Calculations on Rh2GaFeO6 (P-6m2, #187) with r²SCAN+U yield a bulk elastic modulus of 221 GPa.
With a test of r²SCAN's magnetic order (no splitting calculated), we obtain for BaCu2O3 (I41/amd) (remark: not an altermagnet) an average altermagnetic spin splitting (HSE06) of 0.000 eV.